Q: What does r2SCAN-D4//ωB97X-D3(BJ) give for the gas-phase dissociative ionization e⁻ + SiMe2(OH)2 → SiMe2(OH) + OH⁺ + 2 e⁻ (remark: not checked against measurements)?
A: The E_th (thermochemical, 0 K) is 18.50 eV.

Task: estimate the PBE0-D3(BJ)//ωB97X-D3(BJ) result for the reaction SnH2(C2H4)(g) + e⁻ → SnH(C2H4)(g) + H⁻(g) (remark: not checked against measurements).
Answer: E_th (thermochemical, 0 K) 1.88 eV

Q: What does r2SCAN-D4//ωB97X-D3(BJ) give for the gas-phase dissociative ionization e⁻ + MoCl3Br2 → MoCl3Br + Br⁺ + 2 e⁻ (remark: not checked against measurements)?
A: The E_th (thermochemical, 0 K) is 13.29 eV.

Task: estimate the PBE0-D3(BJ)//ωB97X-D3(BJ) result for the PH⁻ + OH channel of dissociative attachment to PH(OH) in the gas phase (remark: not checked against measurements).
Answer: E_th (thermochemical, 0 K) 2.78 eV

Q: What does r2SCAN-D4//ωB97X-D3(BJ) give for the gas-phase dissociative electron attachment e⁻ + Cu(NEtMe) → Cu⁻ + NEtMe (remark: not checked against measurements)?
A: The E_th (thermochemical, 0 K) is 0.70 eV.

Q: What does PBE0-D3(BJ)//ωB97X-D3(BJ) give for the gas-phase ion-pair formation e⁻ + Pt(PF3)4 → Pt(PF3)3⁺ + PF3⁻ + e⁻ (remark: not checked against measurements)?
A: The E_th (thermochemical, 0 K) is 9.90 eV.

Q: What does PBE0-D3(BJ)//ωB97X-D3(BJ) give for the gas-phase dissociative ionization e⁻ + TaCl5(PH3) → TaCl5 + PH3⁺ + 2 e⁻ (remark: not checked against measurements)?
A: The E_th (thermochemical, 0 K) is 10.41 eV.

Task: estimate the PBE0-D3(BJ)//ωB97X-D3(BJ) result for the gas-phase dissociative electron attachment e⁻ + Ru(EtCp)Et → Ru(EtCp)⁻ + C2H5 (remark: not checked against measurements; a ground state's spin is unsure).
Answer: E_th (thermochemical, 0 K) 2.58 eV